Simulation summary

Task: estimate the DFT (r2SCAN) result for the Be–F complex (Be_Ga–F_O) in monoclinic Ga₂O₃ (charge 0, on the Ga site with 4 O at 1.84 to 1.87 Å and the O site with 3 Ga at 1.84 to 1.94 Å, atom: O with 1 Be at 1.61 Å and 3 Ga at 2.03 to 2.07 Å, 1.6 Å from the defect).
Answer: ground-state partial charge on oxygen from Bader analysis -1.44 e and change in O Bader charge relative to the perfect crystal -0.13 e

Q: What does DFT (r2SCAN) give for Os substituting for Zr (Os_Zr) in monoclinic ZrO₂ [P2₁/c, No. 14] (charge -2)?
A: The Bader atomic charge at a single O site (distance to defect centre: 2.0 Å) is -1.21 e, the Bader charge of one O atom 2.1 Å from the defect center (lower value of the 2 types at that distance) is -1.29 e, the mean Bader charge on the 2 O atoms in the higher-valued of 2 groups at 2.1 Å from the defect centre is -1.21 e, the Bader atomic charge at a single O site (distance to defect centre: 2.2 Å) is -1.32 e, the Bader atomic charge at a single O site (distance to defect centre: 2.3 Å) is -1.30 e and the Bader atomic charge at a single Zr site (distance to defect centre: 2.8 Å) is 2.54 e.

Task: estimate the DFT (r2SCAN) result for the Ga–N complex (Ga_Al–N_O) in sapphire (Al₂O₃) (charge +3).
Answer: Bader atomic charge at a single O site (distance to defect centre: 2.5 Å) -1.54 e, Bader charge of one O atom 2.8 Å from the defect center (lower value of the 2 types at that distance) -1.67 e, O QTAIM charge (single atom, 2.8 Å from the defect centre, higher-valued of 2 site types there) -1.10 e, Bader atomic charge at a single O site (distance to defect centre: 2.9 Å) -1.68 e, Bader atomic charge at a single O site (distance to defect centre: 3.3 Å) -1.67 e and Bader atomic charge at a single O site (distance to defect centre: 3.5 Å) -1.55 e

Q: What does r2SCAN on r2SCAN+rVV10 geometries give for a surface O atom (bonded to O and 4 La; 2.3 Å below the adsorbate-free surface's top heavy atom) beside reacted XeF2 (split into Xe (on La) and 2 × F (on La)) on bare hexagonal La2O3(0001) (coverage 0.83 per nm²) (remark: other products may be lower)?
A: The Bader effective charge of oxygen in the ground state is -0.75 e.

Q: What does r2SCAN on r2SCAN+rVV10 geometries give for a surface O atom (bonded to H and Hf, and to Fe of the adsorbate; accepting an H bond from O; 0.1 Å above the adsorbate-free surface's top heavy atom) beside the adsorbed product of the step Fe(CO)5 → Fe(CO)4* + CO on hydroxylated monoclinic HfO2(-111), with 2.3 terminal OH and 2.3 bridging OH per nm² (coverage 0.76 per nm²) (remark: the product may have lower forms; less sure, as electrons probably drifted into a level that the hole pulls down)?
A: The net Bader charge of the core-ionized oxygen atom, core-hole charge included is -0.83 e.

Q: What does r2SCAN on r2SCAN+rVV10 geometries give for an O atom (in C3H9O4Si; bonded to C and Si; accepting an H bond from O) of the adsorbed product of the step O-SiHMe(OEt)* + O3 → O-SiH(OEt)(OOOMe)* (earlier: SiHMe(OEt)2 binds at O-H and loses OEt as EtOH) on α-cristobalite SiO₂(101) surface with 4.9 single silanol groups per nm² (coverage 0.61 per nm²) (remark: the product may have lower forms)?
A: The Bader effective charge of oxygen in the ground state is -1.38 e, the net Bader charge of the core-ionized oxygen atom, core-hole charge included is -0.79 e and the Bader electrons gained by the adsorbate upon core-hole creation (overestimates the charge transfer) is 0.11.

Task: estimate the DFT (r2SCAN) result for a hafnium–oxygen divacancy (Vac_Hf–Vac_O) in hafnon (HfSiO₄) (charge 0, atom: O with 1 O at 1.49 Å, 1 Si at 1.71 Å and 1 Hf at 2.37 Å, 2.3 Å from the defect).
Answer: ground-state partial charge on oxygen from Bader analysis -0.84 e and change in O Bader charge relative to the perfect crystal 0.64 e

Q: What does DFT (r2SCAN) give for the N–Si complex (N_O–Si_Hf) in HfZrO₄ [Pc, No. 7] (polar orthorhombic phase, Hf and Zr in alternate (001) planes, charge +3, on the O site with 2 Hf at 2.04 to 2.13 Å and 1 Zr at 2.17 Å)?
A: The Bader atomic charge at a single O site (distance to defect centre: 3.6 Å) is -1.36 e, the Bader atomic charge at a single O site (distance to defect centre: 3.7 Å) is -1.32 e and the Bader atomic charge at a single O site (distance to defect centre: 4.0 Å) is -1.33 e.